HSE06 on r²SCAN+rVV10 geometries gives polar orthorhombic Pca2₁ Hf$_{0.5}$Zr$_{0.5}$O$_{2}$ with Gd on an Hf site paired with a vacant O site at the 180° domain wall on (100) (tetragonal pattern flipped across the wall, polar layers aligned, layered cation order alternating along c, q = +1, sites (0, 0, 0) and (0.25, -0.25, 0.25) in the non-polar parent cell, 3-coordinated O site, 51 Å² of wall per defect, O passing through the cation plane as the wall moves) (remark: not checked against measurements) a barrier for the same area of wall without the defect of 0.106 eV.

r²SCAN+rVV10 gives Zn-for-Ga substitution at the (21$\bar{3}$0) 180° domain wall of wurtzite-structure GaN (stepped IDB* (a kink each 2½ cells), propagating through movement of those kinks, net defect charge -1, one defect in each 87 Å² of wall) (remark: not checked against measurements) a barrier for the same area of wall without the defect of 1.138 eV.

PBEsol on r²SCAN+rVV10 geometries gives a vacancy of O at the 180° domain wall on (110) in tetragonal PbTiO3 (with a and b clamped to SrTiO3, charge +2, defect at (0.5, 0.5, 0) of the non-polar parent's cell, one defect per 91 Å² of wall) (remark: not checked against measurements) a barrier for the same area of wall without the defect of 0.330 eV.

PBEsol on r²SCAN+rVV10 geometries gives polar orthorhombic Pca2₁ Hf$_{0.5}$Zr$_{0.5}$O$_{2}$ with Si on an Hf site paired with a vacant O site at the 180° domain wall on (100) (tetragonal pattern flipped across the wall, polar layers aligned, layered cation order alternating along c, q = 0, sites (0, 0, 0) and (0.25, -0.25, 0.25) in the non-polar parent cell, 3-coordinated O site, 51 Å² of wall per defect, O passing through the cation plane as the wall moves) (remark: not checked against measurements) a barrier for the same area of wall without the defect of 0.116 eV.

PBEsol on r²SCAN+rVV10 geometries gives interstitial O at the 180° DW on (100) in polar o-Hf$_{0.5}$Zr$_{0.5}$O$_{2}$ (Pca21) (tetragonal-reversed, polar-in-register wall, cations layered in alternating planes along c, charge -2, position (0, 0, 0.5) of the non-polar parent unit cell, one defect every 51 Å² of wall, wall advancing by O crossing the cation plane) (remark: not checked against measurements) a barrier for the same area of wall without the defect of 0.116 eV.

HSE06 on r²SCAN+rVV10 geometries gives N on the O sublattice at the 180° domain boundary on (010) in polar orthorhombic HfO$_{2}$ (Pca2_1, No. 29) (with the tetragonal pattern kept and the polar layers in register, at +1% biaxial strain across the polar axis, charge -1, defect at (0.25, 0.75, 0.25) of the non-polar parent's cell, 3-fold O site, one defect per 53 Å² of wall, wall moving with oxygen staying in its cation tetrahedron) (remark: not checked against measurements) a barrier for the same area of wall without the defect of 0.318 eV.